[DFT-r2SCAN] AlGa5NP2As3 [Cm]: mean distance from Ga to its nearest neighbour = 2.211 Å, mean distance from Al to its nearest neighbour = 2.102 Å